Calculated properties

We ran r²SCAN on HSE06 geometries on a H interstitial adjacent to a substitutional vanadium impurity at the Si site in 4H-SiC (P6$_{3}$mc) (4H polytype, charge 0, spin 1, on the quasi-cubic site of Si, about Cs symmetry, nucleus: Si with 4 C at 1.84 to 1.93 Å, 2.73 Å from the atom with the most spin, mean of 2 alike) (remark: the isotropic part lacks core polarization) and found that its isotropic part of the ²⁹Si hyperfine tensor is -19.7 MHz and its anisotropic ²⁹Si hyperfine constant b (A∥ = a + 2b) is -0.90 MHz.
When a Ga dangling bond (backed by three N) with added O near the interface of Si3N4 on the polar faces of GaN (0.6 Å into the GaN from interface 1, the Ga face, (0001), of GaN against Si3N4) is calculated with HISS (remark: one site in one model; a metastable level in HSE06; the glass itself may hold the carrier; a lower structure may be missing; the passivant also bonds to other atoms; the defect moves or rebonds away from this site; the same calculation in HSE06 missed its lab check), the Fermi level position above the GaN VBM where the stable charge state changes between 0 and -1 is 0.78 eV.
We ran PBEsol ΔSCF on r²SCAN geometries on an added Cl atom (bonded to 1 Ta at 2.48 Å and 2 Hf at 2.52 to 2.56 Å; 2.2 Å into the monoclinic HfO2(001) from the electrode's outer plane) at Cl on O's site (2.2 Å into the monoclinic HfO2(001) from the electrode's outer plane) in a stack of m-HfO$_{2}$(001) between two TaN(001) contacts (remark: atoms' shifts narrowly missed their lab check; one small model of the interface; the stack has a lower, rebuilt form; the oxide's binding energies are probably too high) and found that its Cl 2p3/2 XPS peak position in binding energy (E$_{F}$ = 0, calibrated to one measured peak) is 200.81 eV.
We ran DD-r²SCAN + one-dimensional multiphonon theory with HSE06 coupling on interstitial H next to interstitial N in wurtzite GaN (P63mc) (net spin 0 μB at charge +2 and 1 μB at charge +1) (remark: a lower electronic state was found; the pair isn't bound at some charges; such values missed their lab check badly, and real capture can be far faster) and found that its hole capture cross section by direct multiphonon emission at 300 K for the defect in charge state +1 is 3e-20 cm².
We ran r2SCAN meta-GGA on an unsupported nanowire of diameter 0.78 nm with its axis along [100], made of orthorhombic TiSi$_{2}$ (Cmcm) (12 atoms per repeat, as Ti4Si8, 300 K, current along the wire, by projection on atomic spheres) (remark: magnetic here, unlike the bulk, perhaps spuriously) and found that its ballistic conductance projected onto the under-coordinated atoms, normalised to the total is 97.0 %.
We ran r2SCAN meta-GGA on an O atom (bonded to 3 In and 1 Zn; 2.59 Å from the defect) at an O vacancy holding one H (charge -1; as H on metal; the missing O was bonded to 2 In, 1 Ga and 1 Zn; nearest metals Zn at 2.0 Å, Ga at 2.1 Å, In at 2.3 Å, In at 2.5 Å and In at 3.2 Å) in a-In–Ga–Zn–O with cation ratio In:Ga:Zn = 3:1:1 (remark: not checked against measurements; a learned potential made the glass; it may ionize in a larger cell; metals trap two of the electrons, and in HSE06 such forms are almost never as stable as charge +1; without the cell's charged background, about 0.2 eV higher per unit of positive charge; with the core hole its sign may differ) and found that its initial-state O 1s core-level binding energy shift relative to the O average in the defect-free film is -0.11 eV and its initial-state ΔBE(O 1s) vs. the same atom without the defect is -0.22 eV.
We ran HSE06 hybrid DFT on Ga on Al's site next to Mg on Al's site in alpha-Al2O3 (R-3c) (charge +2, spin 3/2, about C1 symmetry, nucleus: O with 3 Al at 1.90 to 1.99 Å, 2.69 Å from the atom with the most spin, the higher in isotropic coupling's size of 2 such) and found that its ¹⁷O A-tensor eigenvalue of smallest magnitude is 21.0 MHz, its oxygen-17 hyperfine interaction tensor eigenvalue with the middle absolute value is 23.3 MHz, its largest-magnitude principal value of the ¹⁷O hyperfine tensor is -99.1 MHz and its A$_{iso}$^core(¹⁷O) is 34.9 MHz.
When amorphous gallium-zinc oxide (2:1 Ga:Zn) (defect-free) is calculated with r²SCAN ΔSCF (remark: such values missed their lab check; a learned potential made the glass), the ΔΔE_B(O 1s − Zn 2p), atom-averaged, relative to crystalline ZnO, highest of 8 quenched samples is 0.09 eV and the 1σ spread of the change in the mean binding energy difference (O 1s − Zn 2p) across 8 quenched samples is 0.07 eV.
We ran PBEsol on HSE06 geometries on the Na-Sn pair (Na$_{\mathrm{i}}$–Sn$_{\mathrm{Si}}$) in low quartz (SiO$_{2}$) (charge 0, spin 1/2, about C1 symmetry, nucleus: Si with 4 O at 1.60 to 1.63 Å, 3.11 Å from the atom with the most spin) and found that its Voronoi spin population of the atom is 0.002 electrons.
We ran r²SCAN with HSE06 band edges on a substitutional B impurity at the Nb site (B$_{\mathrm{Nb}}$) in zeta-Nb$_{2}$O$_{5}$ and found that its zero-phonon energy for electron capture at a centre of charge +2 is 2.33 eV.
We ran HSE06 at r²SCAN's lattice on the Li-Cu pair (Li$_{\mathrm{i}}$–Cu$_{\mathrm{Zn}}$) in wurtzite ZnO (P6$_{3}$mc) (charge +1, C1 symmetry, local vibrational mode: the highest of 2, mainly a stretch of O-Li) (remark: its lab check passed, but had no case like this; may lie within the host's longitudinal optical band) and found that its vibrational frequency in the harmonic approximation is 620 cm-1.
When Ge on Al's site next to Ge on Al's site in wurtzite AlN (P63mc) (charge -1, spin 1/2, about Cs symmetry, nucleus: N with 3 Al at 1.86 to 1.89 Å and 1 Ge at 2.03 Å, 4.34 Å from the atom with the most spin, mean of 2 alike) is calculated with r²SCAN on HSE06 geometries (remark: this charge is never the stable one), the e²Qq/h (¹⁴N) is 1.21 MHz and the Voronoi spin population of the atom is 0.042 electrons.
When the reaction IrO(hfac)* → Ir(hfac)* + O* on the iridium (100) surface (hfac: hexafluoroacetylacetonate) is calculated with harmonic transition-state theory on rev-vdW-DF2 (remark: this method missed its lab check on barriers; the barrier may be far too high, as the path may not begin at the reactant's lowest pose), the log10 of the forward rate constant in s⁻¹ at 200 °C is 4.9, the log10 of the forward rate constant in s⁻¹ at 300 °C is 6.2, the log10 of the forward rate constant in s⁻¹ at 400 °C is 7.2 and the log10 of the reverse reaction rate per site in s⁻¹ at unit coverages and 300 °C is 6.0.
When the etch step (*Ge)GeF3 + HCl(g) → *GeH + GeClF3(g) (HCl breaking the last Ge-Ge back bond; once the site has reacted with 2 F2) on Ge(111) terminated with one F per outermost Ge atom (1.25 nm² cell) is calculated with rev-vdW-DF2//r²SCAN+rVV10 (remark: not checked against measurements; an adsorbed atom starts beneath the surface), the pre-reaction adsorption energy, negative for a bound state is -0.21 eV and the ΔE (separated reactants → separated products, best site) is -0.19 eV.
We ran RPBE ΔSCF on r²SCAN+rVV10 geometries on a C atom (in CH3Al; bonded to 3 H and Al) of the adsorbed product of the step AlMe2* → AlMe* + Me* (earlier: AlMe3 monomer dissociates at its bond to Me) on W(110) (clean surface) (coverage 0.88 per nm²) (remark: its lab check passed, but had no case like this; the product may have lower forms; a charge-transfer final state, so the main line may lie higher) and found that its C 1s core-level binding energy (CLBE, Fermi-level reference, aligned to one measured peak) is 283.47 eV.
When thermal ALD of CuAl2 on Al/Cu-terminated θ-CuAl2(101) from [Cu(iPr-amd)]2, then AlCl3, then H2 (doses: 10 Pa for 2 s then 100 Pa for 10 s then 100 Pa for 10 s, with 5 s purges, iPr-amd: N,N'-diisopropylacetamidinate) is calculated with a mean-field microkinetic model on r²SCAN+rVV10//rev-vdW-DF2 (worse than guessing on published processes) (remark: this model missed its lab check; growth from the precursor alone may be false; the precursor already loosens a ligand as it lands; the model has no sink for the precursor's carbon, so any that stays limits growth; saturation is unsure, as dense layers rebuild the surface; no growth of CuAl2, with solid AlN favoured; that may be false, as this functional puts deposition too far uphill; not yet steady), the net growth per cycle (GPC) of Al at 100 °C is -0.0099 atoms/nm² and the net growth per cycle (GPC) of Cu at 100 °C is 0.042 atoms/nm².